Calculated properties

amorphous SiO2 with 4.1 OH per nm², band of the C-C stretch of CH3 bonded to C (mixed with the N-C stretch of CH3 bonded to N; one mode per cell) at the reacting site after the step O-H* + Hf(NEtMe)4 → O-Hf(NEtMe)3* + HNEtMe, 1.5 nm² cell | rev-vdW-DF2 (remark: not checked against measurements; one small patch, and a learned potential made the glass; the product may have lower forms) | integrated IR absorption intensity per cell, polarised along the surface normal 42 km/mol
Si(100)-(2×1)-H phase with all dimers doubly occupied as H–Si–Si–H, band of the umbrella of CH3 bonded to N (one mode per cell) at the reacting site after the step Si-H* + Hf(NEtMe)4 → Si-NEtMe* + HfH(NEtMe)3, 1.2 nm² cell | PBEsol (remark: not checked against measurements; the product may have lower forms) | integrated IR absorption intensity per cell, polarised along the surface normal 0.5 km/mol